Simulation summary

ScAlWO6 in P-31c; r²SCAN; magnitude of e²qQ/h at the Al site 0.018 MHz; highest-frequency Al NQR line 0.006 MHz; EFG V_zz (W) 13.5 ×10²¹ V/m²; EFG asymmetry parameter η at the W site 0.00; EFG V_zz (O) -2.06 ×10²¹ V/m²; EFG asymmetry parameter η at the O site 0.56
KRa4F10 in I4/m; r²SCAN; total spin moment M_spin with spin–orbit coupling (SOC) 0.67 μB per formula unit
Mn3FeAl4 in P4/mmm, tetragonal; r²SCAN (remark: metallic, and in good metals electrons carry most of the heat); K/μ 1.54; longitudinal wave velocity 6.25 km/s; v_t 3.69 km/s; Debye velocity 4.09 km/s; Debye temp. 510 K; κ_L,min 1.3 W m-1 K-1
Rb2PdPoO6 in P-3m1, trigonal; r²SCAN; E(VB) − E(VB−1) 0.00 eV
Rb2TiO3 in Cmce; HSE; calculated energy gap 5.62 eV
NH4FeBP2O8(OH) in P21/c; r2SCAN+U; K/μ 1.57; longitudinal wave velocity 5.66 km/s; v_t 3.32 km/s; Debye velocity 3.68 km/s; Debye temp. 512 K; κ_L,min 1.5 W m-1 K-1
BaCu2SiSe3S in P1, triclinic; HSE; calculated smallest direct gap 2.13 eV; calculated fundamental gap including spin–orbit effects 2.12 eV
beta-Nb3Cl8 in R-3m, rhombohedral; r2SCAN+rVV10; E above hull 0.0 meV per atom; E_coh 4.46 eV per atom; D_calc 3.87 g/cm3 [measured: Nb3Cl8 (hexagonal, P-3m1): density = 3.87 g/cm³ (X-ray density)]
TlAg5Te4 in Immm, orthorhombic; r2SCAN+rVV10; interband imaginary permittivity ε″ at 0.5 eV 31; interband imaginary permittivity ε″ at 0.75 eV 20; interband imaginary permittivity ε″ at 1 eV 16; interband imaginary permittivity ε″ at 1.25 eV 10; interband imaginary permittivity ε″ at 1.5 eV 6.1; interband imaginary permittivity ε″ at 2 eV 5.7
Ca3WN3 in P63/m, hexagonal; r²SCAN; NN W–N separation 1.86 Å; NN Ca–N separation 2.45 Å
Ni3Ir in I4/mmm, tetragonal; r²SCAN; real part ε_1 of the complex permittivity for 633 nm light -15; imaginary permittivity ε″ at 633 nm 30
CsRb2BiI6 in R3, rhombohedral; r2SCAN+rVV10; 5p-projected electron count per Cs site in the occupied bands 6.0; cesium 5p band centre (filled states only, valence band top at zero) -7.12 eV; 4p-projected electron count per Rb site in the occupied bands 6.0; rubidium 4p band centre (filled states only, valence band top at zero) -9.67 eV; 6s-projected electron count per Bi site in the occupied bands 2.0; bismuth 6s band centre (filled states only, valence band top at zero) -9.75 eV